| crystal | space group | case | method | remark | result |
|---|---|---|---|---|---|
| RuAl | Pm-3m | Ag migration by the vacancy mechanism, on Ru's site, paired with a vacancy of Ru, rich limits set by the pure elements or spontaneous vacancies, ignoring other compounds | RPBE on r²SCAN geometries | the same calculation in r2SCAN missed its lab check; an upper bound; diffusion in real samples may be far faster | activation energy for diffusion including vacancy formation in the ruthenium-rich limit 3.65 eV; activation energy for diffusion including vacancy formation in the aluminum-rich limit 2.38 eV |
| amorphous Si₂N₂O with surface coverages of 1.7 nm⁻² for NH₂, 3.4 nm⁻² for OH and 3.4 nm⁻² for NH | - | butanethiol adsorbed, surface cell area 1.18 nm² | ωB97M-V//r²SCAN+rVV10 | not checked against measurements; one patch of a glass that a learned potential made; the slab has a lower form | adsorption energy for molecular (undissociated) adsorption, negative if favorable -0.73 eV |
| fcc Rh Σ5 (210)[001] symmetric tilt grain boundary with O segregant | - | areal solute density 1.24 atoms/nm² | PBEsol | the same calculation in r2SCAN missed its lab check | impurity segregation energy at its preferred segregation site, relative to its preferred site in bulk rhodium (negative if bound) -1.65 eV |
| N at the coincidence interface of Ir(111) with N-terminated WC-type TaN(0001) | - | Γ = 1/1.02 atoms/nm², 16:13 interface supercell, twisted by 13.9°, TaN lattice strained 2.7% and 2.7% | r²SCAN | not checked against measurements; an idealized interface, with no sites tried inside the TaN | min E_seg vs. interstitial solute in bulk Ir (E_seg < 0: segregation favored) -1.46 eV |
| dissociative (e,2e) reaction of gas-phase SeOCl₂ leading to neutral SeOCl and the Cl⁺ ion | - | - | r²SCAN-D4//ωB97X-D3(BJ) | not checked against measurements | minimum energy thermochemically required for the reaction at 0 K 15.30 eV |
| amorphous oxide of In and Zn in the atomic ratio 1:1 | - | O atom (bonded to 3 In and 1 Zn; 2.94 Å from the defect) at an O vacancy (charge 0; the missing O was bonded to 3 In and 1 Zn; nearest metals Zn at 1.9 Å, In at 2.1 Å, In at 2.2 Å, In at 2.7 Å and Zn at 3.3 Å) | r²SCAN | not checked against measurements; a learned potential made the glass; the structure isn't a minimum in HSE06; it may ionize in a larger cell; with the core hole its sign may differ | initial-state O 1s core-level binding energy shift relative to the O average in the defect-free film 0.27 eV; initial-state O 1s core-level shift (CLS) from the same atom's binding energy in the pristine structure 0.28 eV |
| fluorinated α-Al₂O₃ (0001) surface, bridging F density 15.3 nm⁻², following replacement of 0.7 O nm⁻² at 2 F per O | - | 1.37 nm² supercell | RPBE//r²SCAN+rVV10 | a rebuilt layer, which a real surface needn't reach | shift of the vacuum level from the unmodified surface, relative to the potential deep in the slab -0.01 eV |
| SiH2(NEt2)2 adsorbed on α-cristobalite SiO2(101) with 4.9 single silanols per nm² | - | intact molecule, surface coverage 0.61 nm^-2 | HSE06-D3//r²SCAN+rVV10 | the same calculation in r2SCAN+rVV10 missed its lab check | adsorption energy, negative when adsorption is favourable -1.09 eV |